Q: What does HSE06 hybrid DFT give for a neutral C vacancy (next to 3 Nb and 3 Ta) in Ta5Nb3C4 [Cm] (36-atom cell, from the pure elements) (remark: doubtful: it includes the strain energy of another functional's geometry)?
A: The defect formation energy is 3.5 eV.

Q: What does HISS give for the (110) surface of BaSr3Zn2 [P4mm] (11.1 Å film)?
A: The electron work function is 2.7 eV.

Q: What does GGA-PBEsol give for scandium substituting for zirconium in intermetallic CaZrCu2 [P4/mmm] (1 of 8 replaced)?
A: The density of states within about 0.4 eV of the Fermi energy is 0.777 states/eV per atom.

Task: estimate the BEEF-vdW result for a neutral rhodium antisite on the cobalt site in intermetallic RhCo3 [P63/mmc] (periodic cell with 24 atoms).
Answer: density of states within about 0.4 eV of the Fermi energy 1.136 states/eV per atom, spin polarisation in the vicinity of the Fermi level -27.15 %, net μ_spin per cell 34.45 Bohr magnetons and largest local magnetic moment (spin contribution) 1.773 Bohr magnetons

Q: What does r2SCAN+SOC give for BaSr4Ca8 [C2/m] (remark: doubtful: it includes the strain energy of another functional's geometry)?
A: The heat of formation is 0.0 eV/atom.

Q: What does r2SCAN meta-GGA give for a neutral boron interstitial defect in barium rhodium germanide (BaRh6Ge4) [P-6m2] (33-atom supercell, referenced to the pure elements)?
A: The defect formation energy is 0.8 eV.

Task: estimate the r2SCAN meta-GGA result for lanthanum yttrium niobium oxide (LaYNb2O8) [I-4].
Answer: heat of formation -3.5 eV/atom

Q: What does DFT-LDA give for a (110) slab of ordered Hg0.5Zn0.5Te [I-42d] (6.7-Å-thick slab)?
A: The E_vac − E_CBM is 4.0 eV.

Q: What does HSE12 give for chlorine substituting for selenium (4-fold site) in titanium selenide (Ti3Se4) [P63/m] (1 of 16 replaced)?
A: The density of states within about 0.4 eV of the Fermi energy is 0.304 states/eV per atom.

Task: estimate the PBEsol+D4 result for the (100) surface of UBiTe [P4/nmm] (10.9 Å film).
Answer: density of states within about 0.2 eV of the Fermi energy 2.498 states/eV per atom, spin polarisation in the vicinity of the Fermi level 95.86 % and largest local magnetic moment (spin contribution) 2.417 Bohr magnetons

Task: estimate the BEEF-vdW result for Li3Ba3SbBi2 [P-62m].
Answer: heat of formation -0.8 eV/atom

Q: What does HSE06 hybrid DFT give for the (001) surface of LaO3 [Cmcm] (4.2 Å film)?
A: The computed smallest valence-to-conduction band gap at the same k-point is 2.558 eV.

Task: estimate the HSE06 hybrid DFT result for a (100) slab of titanium iridium silicide (Ti2IrSi2) [P4/mbm] (6.1-Å-thick slab).
Answer: electron work function 4.4 eV

Task: estimate the BEEF-vdW result for ScAu4 [I4/m].
Answer: atomic volume 19 A^3/atom

Task: estimate the GGA-PBEsol result for Sr2P2O7 [C2/m].
Answer: minimum optical phonon frequency ω_min at the Γ point (imaginary modes negative) 52.59 1/cm

Task: estimate the vdW-DF-cx result for Cs2HfBr4ClI [I4mm].
Answer: atomic volume 36 A^3/atom

Task: estimate the MACE-MPA-0 (machine-learned potential) result for ordered Hf0.75Ti0.25ZrO [P3m1].
Answer: θ_D^el 380.7 K

Q: What does PBEsol+D3(BJ) give for intermetallic Au2Ga5 [C2/c]?
A: The computed band gap is 0.0 eV.

Q: What does GGA-PBEsol give for a (11-20) slab of intermetallic CoPtNiAl [R3m] (4.0-Å-thick slab)?
A: The electron work function is 4.6 eV.

Q: What does PBEsol+DMFT give for a (001) slab of zirconium cobalt silicide (ZrCoSi) [Pnma] (10.6-Å-thick slab)?
A: The long-time d-shell moment in the paramagnet (maximum over sites) is 0.278 Bohr magnetons, the max. d-shell μ_inst is 1.420 Bohr magnetons and the quasiparticle mass enhancement factor m*/m_b is 1.242.

Q: What does HSE06 hybrid DFT give for potassium lithium zinc telluride (KLiZnTe2) [I-4m2]?
A: The heat of formation is -1.0 eV/atom.

Task: estimate the vdW-DF3-opt1 result for a (100) slab of intermetallic PtAu [Cmmm] (8.3-Å-thick slab) (remark: doubtful: it includes the strain energy of another functional's geometry).
Answer: surface energy per unit area 2.2 J m⁻²

Q: What does r2SCAN+SOC give for a neutral platinum-site vacancy (site 2 of 4) in ordered PtGe0.5Si0.5 [Pmc21] (32-atom supercell, referenced to the pure elements) (remark: doubtful: it includes the strain energy of another functional's geometry)?
A: The defect formation energy is 1.3 eV.

Task: estimate the HSE06 hybrid DFT result for a (100) slab of intermetallic VCr2Mn [I4/mmm] (10.0-Å-thick slab).
Answer: density of states within about 0.2 eV of the Fermi energy 0.467 states/eV per atom